[r²SCAN] monoclinic TaNb₂ (C2/m, no. 12), uniaxial strain ∥ [100]: +1%: V/N = 18.1 Å^3/atom
[BEEF-vdW] orthorhombic CuAl (Cmmm, no. 65): density of electronic states g(E) within roughly 0.4 eV on either side of the Fermi level = 0.303 states/eV per atom